* gaseous CClBrI, name: bromochloroiodomethyl radical: r²SCAN-D4//ωB97X-D3(BJ) IP_ad 7.72 eV
* amorphous In-Ga-Zn oxide (In:Ga:Zn = 2:3:1), O atom (bonded to 3 In and 1 Zn; 3.65 Å from the defect) at an O vacancy holding two H (charge +2; as one H on metal and a hydroxyl; the missing O was bonded to 2 In, 1 Ga and 1 Zn; nearest metals Ga at 1.8 Å, In at 2.2 Å, Zn at 2.5 Å, In at 2.5 Å and In at 3.6 Å): LAK on r²SCAN geometries (remark: such values missed their lab check; a learned potential made the glass) ¹⁷O C_Q -2.08 MHz
* beta-Ga2O3 (C2/m), C on O's site next to a vacancy of O, charge +2, at a 3-fold site of O and a 4-fold site of O, C1 symmetry: HSE06 at r²SCAN's lattice (remark: the structure may be metastable in r2SCAN) C–O bond length at the defect 1.545 Å
* amorphous In-Zn oxide (In:Zn = 1:3), Zn atom (bonded to 4 O; 2.38 Å from the defect) at interstitial H (charge +1; as a hydroxyl; nearest metals Zn at 2.4 Å, Zn at 2.5 Å, Zn at 2.6 Å, In at 2.7 Å and Zn at 2.8 Å): HSE06 on r²SCAN geometries (remark: such values missed their lab check; a learned potential made the glass; includes a lasting rearrangement of the glass) ⁶⁷Zn NQCC (C_Q) 16.9 MHz
* AlCl2I(a) → AlClI(a) + Cl(a) on RhAl(110)-Al/Rh: optB88-vdW//rev-vdW-DF2 (remark: this method puts whole depositions too far uphill; a pose with a barely broken bond is lower) reaction energy with each species adsorbed separately 0.06 eV
* zinc-blende aluminum arsenide (No. 216), La on the Al site, charge state q = 0: DFT (r2SCAN) diagonal element of the isotropic on-site force-constant matrix of La 9.2 eV/Å²
* wurtzite gallium nitride, Cl on the N site, q = +2, without phonon-carrier scattering, orientational average: HSE06 (partly with r²SCAN force constants) + T-matrix and Boltzmann transport (remark: the same calculation in r2SCAN missed its lab check on dopants that give free carriers; the defect's scattering is probably a little low) critical defect density n_c for a 10% loss of lattice thermal conductivity (LTC) at 300 K 7e+18 per cm³, critical defect density n_c for a 50% loss of lattice thermal conductivity (LTC) at 300 K 1.1e+20 per cm³
* amorphous phase of In-Ga-Zn-O with 3:2:1 cation stoichiometry, Zn atom (bonded to 5 O; to 4 O without the defect; 3.99 Å from the defect) at an O vacancy holding one H (charge -1; as H on metal; the missing O was bonded to 2 In, 1 Ga and 1 Zn; nearest metals Ga at 2.1 Å, In at 2.1 Å, Zn at 2.4 Å, In at 2.5 Å and In at 3.6 Å): HSE06 on r²SCAN geometries (remark: such values missed their lab check; a learned potential made the glass; metals trap two of the electrons, and in HSE06 such forms are almost never as stable as charge +1; includes a lasting rearrangement of the glass) ⁶⁷Zn NQCC (C_Q) -33.4 MHz